{"formula": "Na3HoCl6", "sg": "P21/c", "case": "(001) surface, 20.1 Å film", "xc": "PBEsol", "net moment [μB/atom]": 0.40}
{"formula": "monoclinic HfTeSe₄", "sg": "C2/m", "case": "freestanding sheet, 1-layer-thick film", "xc": "HSE03+SOC", "remark": "doubtful", "mean electron mass [m_e]": 0.18}
{"formula": "tetragonal CuGa₂Te₄", "sg": "P4̄2m", "case": "neutral Ga_Cu defect, supercell of 28 atoms", "xc": "LDA", "density of states within about 0.4 eV of the Fermi level [states/eV per atom]": 0.344}
{"formula": "TaNbVWTe8", "sg": "Cm", "xc": "r2SCAN+rVV10", "density [g/cm³]": 7.896, "mean distance to the nearest neighbour [Å]": 2.741, "lattice constant a [Å]": 28.65, "lattice constant b [Å]": 3.651, "lattice constant c [Å]": 6.304, "β of the conventional cell [°]": 102.7}
{"formula": "CsCl-type RuSi", "case": "Sc_Ru defect, 1 out of 16", "xc": "HSEsol", "density of states within about 0.4 eV of the Fermi level [states/eV per atom]": 0.215}
{"formula": "rhombohedral Ag₃AsS₃", "sg": "R3c", "xc": "LDA", "remark": "doubtful", "mean electron mass [m_e]": 0.44}
{"formula": "tetragonal MnGaSi (110) surface", "sg": "I4/mmm", "case": "8.3-Å-thick slab", "xc": "r²SCAN", "remark": "doubtful", "calculated band gap [eV]": 0.00}
{"formula": "tetragonal Sr₂Au₃ZnGa₄", "sg": "P4̄m2", "case": "neutral Au_Zn defect, vs. pure elements, 40 atoms/cell", "xc": "r²SCAN", "defect formation energy [eV]": -0.54}
{"formula": "tetragonal Si₃Ge₂Sn (100) surface", "sg": "I4̄m2", "case": "slab thickness 6.0 Å, H-passivated", "xc": "HSE06", "calculated band gap [eV]": 1.55}
{"formula": "Pt3Cu", "case": "(110) film, about 10 Å thick ({100} on the underlying cubic axes)", "xc": "HSE06", "density of states within about 0.2 eV of the Fermi level [states/eV per atom]": 0.751}
{"formula": "orthorhombic ZnSiN₂", "sg": "Pna2₁", "case": "Ag_Zn defect, 1 out of 8", "xc": "OFR2", "calculated widest gap near the Fermi level [eV]": 2.347, "calculated gap between filled and empty levels [eV]": 0.000}
{"formula": "trigonal HfTaN₂ (101̄0) surface", "sg": "P3̄m1", "case": "7.7-Å-thick slab", "xc": "PET-MAD-S 1.6 (machine-learned potential)", "surface energy [J/m2]": 1.80}
{"formula": "Cd3Hg2Se5", "sg": "R3m", "case": "(11-20) surface, 4.3 Å film", "xc": "r²SCAN", "surface energy [J/m2]": 0.24}
{"formula": "rhombohedral Mn₃FeSi₄", "sg": "R3", "case": "neutral Vac_Si defect (next to 1 Fe, 6 Mn and 6 Si), supercell of 32 atoms", "xc": "HSE06", "density of states within about 0.4 eV of the Fermi level [states/eV per atom]": 0.286, "spin polarisation near the Fermi level [%]": -19.58, "net spin moment of the cell [μB]": 37.92, "largest spin moment on one atom [μB]": 3.162}
{"formula": "fcc Pt", "case": "Ir_Pt defect, 1 out of 27", "xc": "r2SCAN+rVV10", "density of states within about 0.4 eV of the Fermi level [states/eV per atom]": 1.448}
{"formula": "BaMg2Ge2", "sg": "I4/mmm", "case": "Pb substituting for Mg, 1 in 10", "xc": "optB88-vdW", "substitution energy [eV]": 1.01}